rhombohedral Co$_3$In$_2$Te$_2$ [R$\bar{3}$m, rhombohedral], spins ferromagnetic by r2SCAN => density of states within about 0.4 eV of the Fermi energy 0.426 states/eV per atom, spin polarization ratio near the Fermi energy -27.36 %, maximum site-projected spin moment 1.569 μB
monoclinic HfZrAs$_2$P$_2$ [Pm, monoclinic], -2.4% uniaxial strain along [100] by SCAN => density of states within about 0.4 eV of the Fermi energy 0.165 states/eV per atom